First-principles data

We ran hybrid DFT (HSE06) on a (100)-oriented surface of Hf2 Mo1 Si2 Ti1 in P21/m (13.8 Å thick) and found that its density of electronic states g(E) within roughly 0.2 eV on either side of the Fermi level is 0.377 states/eV per atom.
We ran DFT (PBEsol) on the (100) surface of Mn2CrCGe in I4/mcm (5.2 Å film) (remark: doubtful) and found that its density of electronic states g(E) within roughly 0.2 eV on either side of the Fermi level is 0.681 states/eV per atom, its spin polarization near the Fermi level is 40.07 % and its maximum local spin moment is 2.356 Bohr magnetons.
When a (10-10)-oriented surface of Sc1 Zn6 Zr2 in P6/mmm (19.2 Å thick) is calculated with DFT (PBEsol), the density of electronic states g(E) within roughly 0.2 eV on either side of the Fermi level is 0.896 states/eV per atom.
When a (001)-oriented surface of Co2 Mn1 in Cmcm (9.7 Å thick) is calculated with vdW-DF2, the density of electronic states g(E) within roughly 0.2 eV on either side of the Fermi level is 1.460 states/eV per atom, the spin polarization near the Fermi level is 0.37 % and the maximum local spin moment is 1.397 Bohr magnetons.
When a (010)-oriented surface of Ba2 S3 Y1 in C2/m (18.9 Å thick) is calculated with DFT (PBEsol), the density of electronic states g(E) within roughly 0.2 eV on either side of the Fermi level is 0.312 states/eV per atom.
We ran optB88-vdW on a (001)-oriented surface of Si6 V1 W2 in C222 (6.4 Å thick) and found that its density of electronic states g(E) within roughly 0.2 eV on either side of the Fermi level is 0.632 states/eV per atom.
When a (110)-oriented surface of C2 Hf1 Ta1 in P4/nmm (11.3 Å thick) is calculated with DFT (LDA) (remark: doubtful), the density of electronic states g(E) within roughly 0.2 eV on either side of the Fermi level is 0.282 states/eV per atom.
When the (100) surface of Sr2Ca2Mg in I4/mmm (4.2 Å film) is calculated with DFT (PBEsol) (remark: doubtful), the density of electronic states g(E) within roughly 0.2 eV on either side of the Fermi level is 1.530 states/eV per atom.
We ran rMS-RPBEl on a (11-20)-oriented surface of Al1 Ru4 Ta2 Ti1 in R-3m (10.9 Å thick) and found that its density of electronic states g(E) within roughly 0.2 eV on either side of the Fermi level is 0.499 states/eV per atom.
When a (101)-oriented surface of Ag4 Ca5 Pd1 in P4/mmm (3.5 Å thick) is calculated with hybrid DFT (HSE06), the density of electronic states g(E) within roughly 0.2 eV on either side of the Fermi level is 0.628 states/eV per atom.
When a (001) film of Ti2Nb (about 13 Å thick, with Hf for the outermost Ti) is calculated with DFT (LDA), the density of electronic states g(E) within roughly 0.2 eV on either side of the Fermi level is 1.417 states/eV per atom.
When a slab model of the (001) surface of Au1 Ba1 Mg2 (thickness ≈ 13 Å, indices referred to the ordered cell) is calculated with HSEsol, the density of electronic states g(E) within roughly 0.2 eV on either side of the Fermi level is 0.445 states/eV per atom.
When an atomically thin sheet of Mo1 S2 Se2 Ta1 in P2/m (1L nanosheet) is calculated with HSE06+D3(BJ), the density of electronic states g(E) within roughly 0.2 eV on either side of the Fermi level is 0.261 states/eV per atom.
When a slab model of the (10-10) surface of Fe4 Mo1 Ta1 (~8 Å thick, outermost Fe replaced by Ru) is calculated with v2-sregTM, the density of electronic states g(E) within roughly 0.2 eV on either side of the Fermi level is 1.136 states/eV per atom, the spin polarization near the Fermi level is -13.16 % and the maximum local spin moment is 1.983 Bohr magnetons.
We ran DFT (r2SCAN) on a slab model of the (101) surface of Ir1 Ta1 (approx. thickness: 11 Å, orientation: {210} (parent cubic basis), substitution: Co for outermost Ir) and found that its density of electronic states g(E) within roughly 0.2 eV on either side of the Fermi level is 0.825 states/eV per atom.
We ran hybrid DFT (HSE06) on a (110)-oriented surface of Ag1 Cu1 Sc1 Y1 in P4mm (11.9 Å thick) and found that its density of electronic states g(E) within roughly 0.2 eV on either side of the Fermi level is 0.595 states/eV per atom.
We ran vdW-DF-C09 on a (100)-oriented surface of Cu2 Hf2 Pd1 in P4/mbm (13.6 Å thick) and found that its density of electronic states g(E) within roughly 0.2 eV on either side of the Fermi level is 0.853 states/eV per atom.
When a (11-20)-oriented surface of Ba1 Pt1 Zn1 in P-6m2 (17.5 Å thick) is calculated with r²SCAN+SOC, the density of electronic states g(E) within roughly 0.2 eV on either side of the Fermi level is 0.372 states/eV per atom.
When a (101)-oriented surface of Cu1 Ge2 Hf1 in P4/nmm (3.5 Å thick) is calculated with rev-vdW-DF2, the density of electronic states g(E) within roughly 0.2 eV on either side of the Fermi level is 0.565 states/eV per atom.
We ran HSE12 on a (110)-oriented surface of Fe1 Ir2 Ti3 in P4/mmm (10.3 Å thick) and found that its density of electronic states g(E) within roughly 0.2 eV on either side of the Fermi level is 0.443 states/eV per atom.
We ran DFT (r2SCAN) on As1 Cu1 Sr1 in P-6m2 and found that its density of electronic states g(E) within roughly 0.2 eV on either side of the Fermi level is 0.180 states/eV per atom and its mean Fermi velocity ⟨v_F⟩ is 3.320 10⁵ m/s.
When a (110)-oriented surface of Sr1 Tl1 in Pm-3m (11.4 Å thick) is calculated with DFT (r2SCAN), the density of electronic states g(E) within roughly 0.2 eV on either side of the Fermi level is 0.623 states/eV per atom.
When the (100) surface of NpAl4 in Imma (8.8 Å film) is calculated with SOGGA (remark: not the ground state; doubtful: the run may have ended in a false, metastable or unconverged electronic or spin state), the density of electronic states g(E) within roughly 0.2 eV on either side of the Fermi level is 2.160 states/eV per atom and the spin polarization near the Fermi level is 35.77 %.
When a (110)-oriented surface of Rh3 Sb4 Sr2 in Fmmm (10.3 Å thick) is calculated with hybrid DFT (HSE06), the density of electronic states g(E) within roughly 0.2 eV on either side of the Fermi level is 0.309 states/eV per atom.